Simulation summary

At the transition-state theory on HSE06-D3(BJ)//r2SCAN+rVV10 with a ωB97M-V cluster correction level, the reaction O-Nb(OEt)4* + H2O → O-Nb(OH)(OEt)3* + EtOH (co-reactant's ligand exchange; following O-H* + Nb(OEt)5 → O-Nb(OEt)4* + EtOH; the grafted Nb is bonded to one O and one OH of the surface) on α-cristobalite SiO₂(101) slab with 4.9 single Si–OH groups per square nanometer of surface (1.63 nm² supercell) (remark: r2SCAN+rVV10 missed its lab check on barriers; the products lie above the transition state) shows a log10 of the rate of crossing the barrier in s⁻¹ (from the gas at 1 Torr, per free site, 400 °C) of 5.0, a log10 of the rate constant of crossing the barrier in s⁻¹ (from the adsorbed state, 100 °C) of 9.5, a log10 of the rate constant of crossing the barrier in s⁻¹ (from the adsorbed state, 200 °C) of 10.1, a log10 of the rate constant of crossing the barrier in s⁻¹ (from the adsorbed state, 300 °C) of 10.5 and a log10 of the rate constant of crossing the barrier in s⁻¹ (from the adsorbed state, 400 °C) of 10.8.